Calculated properties

Compound	Symmetry	System	Functional	Remark	Highest zone-center phonon [cm-1]
GeSbSe$_{3}$	R$\bar{3}$, rhombohedral	+0.5% axial strain in the [1$\bar{1}$00] direction	PET-OMat-S+D3(BJ) (machine-learned potential)	without LO-TO splitting	305
RbBa$_{2}$TaO$_{5}$	Immm, orthorhombic	+0.8% equibiaxial strain in (010)	r2SCAN+D3(BJ)	without LO-TO splitting	683
ordered Mg$_{0.5}$Cd$_{0.25}$Zn$_{0.25}$Se	R3m, rhombohedral	-	PBEsol	without LO-TO splitting	319
ordered Sc$_{0.5}$Al$_{0.25}$Ga$_{0.25}$N	C2/m, monoclinic	+1.2% equibiaxial strain in (001)	PBEsol	without LO-TO splitting	652